Calculated properties

r2SCAN meta-GGA gives B₂Ca₂O₅ [P2₁/c, monoclinic] an average electron effective mass of 0.54 mₑ. r2SCAN meta-GGA gives BeGa4As4Te [R3m] a D_calc of 5.22 g/cc, an E_hull (compound itself excluded from the hull) of 10 meV/atom and an E_coh of 3.34 eV atom⁻¹.